Simulation summary

- LaBaNO in Pmc21, neutral La vacancy (V_La), 32-atom host supercell: r²SCAN+D4 net spin magnetisation per cell 3 μ_B, highest spin magnetic moment among all atomic sites 0.645 μ_B
- MgZn7O8 in R3m, Cu substituting for Zn (site 1 of 7), 1 in 21: DFT-r2SCAN net spin magnetisation per cell 1 μ_B, highest spin magnetic moment among all atomic sites 0.659 μ_B